r2SCAN+rVV10 gives the reaction RuCpEt(CO)2 → Ru(C5H5)Et(CO)* + CO* (RuCpEt(CO)2 = dicarbonyl(cyclopentadienyl)(ethyl)ruthenium) at a full inhibitor layer of aniline (bound by aniline → C6H6N* + ½ H2; 1.9 per nm²), less one molecule per cell, on pristine Ru(0001) (lateral cell area: 1.57 nm²) (remark: not checked against measurements) an energy of the transition state with respect to the separated reactants of -3.02 eV, a surface reaction barrier starting from the adsorbed state of 0.18 eV, a shift of the transition-state energy by the inhibitor, inhibited less uninhibited surface, each at its best site of 0.15 eV and an energy of the adsorbed products relative to the separated reactants of -3.57 eV.
DFT-PBEsol gives held-flat layered hexagonal Ga₀.₇₅Sc₀.₂₅N with O on the anion sublattice (6.25% of sites) and compensating vacancies on the cation sublattice (2.08% of sites) (zero stress, one Ga₃₅Sc₁₂N₄₅O₃ special quasirandom structure (SQS)) (remark: not checked against measurements) a relative energy with respect to the wurtzite phase of 224.9 meV per formula unit.
LAK on r2SCAN geometries gives an In atom (bonded to 5 O at 2.05 to 2.25 Å) in amorphous oxide of In and Zn in the atomic ratio 1:1 (defect-free, melt-quenched sample 4) (remark: such values missed their lab check, which had only other elements; a learned potential made the glass) a quadrupole coupling constant C_Q of ¹¹⁵In of 136 MHz.
HSE06 + Boltzmann transport with a constant mean free path gives orthorhombic InBa (space group Cmcm, #63) (structure optimized with r2SCAN, axes chosen so that b > a > c) (remark: not checked against measurements) a transverse orbital magnetoresistance Δρ/ρ at Bλ = 100 T nm (averaged over three axes) of 3.5 %, a transverse orbital magnetoresistance Δρ/ρ at Bλ = 1000 T nm (averaged over three axes) of 110 %, a longitudinal orbital magnetoresistance Δρ/ρ at Bℓ = 100 T nm, averaged over three axes of 1.4 % and a longitudinal orbital magnetoresistance Δρ/ρ at Bℓ = 1000 T nm, averaged over three axes of 18 %.
RPBE//r2SCAN+rVV10 predicts that the etch step (*O)2SiF(OH) + HF(g) + NH3(g) → (*O)2SiF2 + H2O(g) + NH3(g) (HF replacing OH, with NH3 as the proton's relay) on low-quartz SiO₂ (0001) surface covered with geminal silanols at 9.7 OH groups per nm² (periodic slab with a lateral area of 1.44 nm²) (remark: r2SCAN+rVV10 missed its lab check on barriers; a higher saddle may lie on the way; the saddle covers only a later part of the step; the saddle covers only part of the step; the saddle may be that of another motion) has a back-reaction barrier from an intermediate of 0.25 eV.
RPBE//r2SCAN+rVV10 predicts that the reaction ZnEt2 → ZnEt* + Et* (dissociative adsorption) on pristine Cu(111) surface (0.88 nm² slab cell) (remark: not checked against measurements) has an adsorption energy before reaction (negative if bound) of 0.46 eV and an E(product) − E(separated reactants) of 0.12 eV.
optB86b-vdW predicts that a bilayer of α-In2Se3-type Ga2S3 (fourfold side up) on α-In2Se3-type Ga2S3 (fourfold side down) in AbBcA CaBbC stacking (sites labeled bottom to top, uppercase for anions and lowercase for cations) (remark: not checked against measurements) has an interlayer shear mode of rigid layers of 14.7 cm⁻¹ and a LB mode frequency (rigid-layer approximation) of 29.3 cm⁻¹.
r2SCAN+rVV10 gives w-Al₀.₆₇Sc₀.₃₃N:Y with Y at 16.7% of cation sites (film orientation (0001), -2% biaxial strain, Al₂₄Sc₁₆Y₈N₄₈ simulation cell, one quasi-random structure) (remark: this method missed its lab check) an electromechanical coupling factor kt² of 17.9 %.
DFT-r2SCAN predicts that an O atom (bonded to 2 In, 1 Ga and 1 Zn; 3.32 Å from the defect) at an O vacancy holding two H (charge +2; as one H on metal and a hydroxyl; the missing O was bonded to 3 In and 1 Zn; nearest metals In at 2.1 Å, In at 2.1 Å, In at 2.6 Å, Zn at 2.7 Å and In at 3.6 Å) in amorphous phase of In-Ga-Zn-O with 5:1:3 cation stoichiometry (remark: such values missed their lab check; a learned potential made the glass; includes a lasting rearrangement of the glass) has an electric quadrupole coupling constant C_Q of the O-17 nucleus of 1.38 MHz and a quadrupolar asymmetry of 0.42.
DFT-r2SCAN gives GeO₂/Ge(001) interface with a nearby oxygen vacancy (3.5 Å from interface 2 in a-GeO₂, coordinated by 2 Ge) (remark: one site in one model; shallow levels aren't counted) a stable charge q for EV ≤ EF ≤ EC of Ge of 0.00 e.
CCSD(T)//ωB97X-D3(BJ) gives MoOClBr → MoClBr + O (gas phase) (remark: not checked against measurements; some of this molecule's thresholds have a large triples correction) a bond strength (BDE, 0 K) of 6.79 eV.
r2SCAN with a full core hole gives an O atom (neighbours Ga at 1.85 Å (which has 4 O), Ga at 1.85 Å (5 O), Ga at 2.08 Å (6 O)) in a-Ga₂O₃ (defect-free, melt-quenched sample 1, broadened by 1 eV, energy scale aligned to the experimental peak of ZnO) (remark: not checked against measurements; a learned potential made the glass) an O K-edge XAS peak cross-section (1st of 4 peaks) of 1.45 Mb, an absolute height of the 2nd of 4 peaks in the oxygen K-edge absorption spectrum of 0.62 Mb, an O K-edge XANES peak cross-section (peak 3 of 4) of 0.68 Mb and an oxygen K-edge X-ray absorption cross section at peak 4 of 4 of 0.41 Mb.